DFT results

## BiNbTe4 (Pmn21)
PBE+D3(BJ) results
density: 7.484 g/cm³
mean distance to the nearest neighbour: 2.821 Å
lattice constant a: 3.784 Å
lattice constant b: 7.521 Å
lattice constant c: 12.66 Å
mean distance from the Nb site to its 6 nearest neighbours: 2.803 Å

## vacancy-ordered double perovskite Cs₂TeCl₆, -1.6% strain applied along the [110] axis
GGA-PBE results
density: 3.251 g/cm³
mean distance to the nearest neighbour: 2.828 Å
shortest distance from Te to its first shell of neighbours: 2.564 Å
longest distance from Te to its first shell of neighbours: 2.568 Å
mean transverse strain: 0.425 %
experiment: unstrained Cs2TeCl6 (cubic, Fm-3m): density 3.51 g/cm³

## tetragonal Na₄CuTl₃ (P4̄m2)
GGA-PBE results
density: 6.295 g/cm³
mean distance to the nearest neighbour: 3.155 Å
lattice constant a: 5.108 Å
lattice constant c: 7.772 Å
mean distance from the Cu site to its 8 nearest neighbours: 3.107 Å

## RbTl2Bi (Fm-3m), +1.6% biaxial strain in the (001) plane
GGA-PBE results
density: 8.103 g/cm³
mean distance to the nearest neighbour: 3.605 Å
shortest distance from Bi to its first shell of neighbours: 3.605 Å
longest distance from Bi to its first shell of neighbours: 3.605 Å
strain normal to the (001) plane: -2.056 %

## face-centered cubic Hg
GGA-PBE results
density: 10.73 g/cm³
experiment: Hg (solid, R-3m): density 14.26 g/cm³ (single crystal, 227 K)

## trigonal ordered Ti₀.₅Zr₀.₅Mo₂N₃ (P3m1)
GGA-PBE results
density: 8.098 g/cm³
mean distance to the nearest neighbour: 2.176 Å
lattice constant a: 2.897 Å
lattice constant c: 17.13 Å
mean distance from the Ti site to its 6 nearest neighbours: 2.141 Å

## cubic NiCr₂Se₄ (Fd3̄m)
GGA-PBE results
remark: doubtful
density: 5.821 g/cm³
mean distance to the nearest neighbour: 2.383 Å
lattice constant a: 10.30 Å
mean distance from the Ni site to its 4 nearest neighbours: 2.329 Å

## rhombohedral ordered SnS₀.₅Se₀.₅ (R3̄m)
r²SCAN results
density: 5.590 g/cm³
mean distance to the nearest neighbour: 2.939 Å
lattice constant a: 4.186 Å
lattice constant c: 20.46 Å
mean distance from the Sn site to its 6 nearest neighbours: 2.958 Å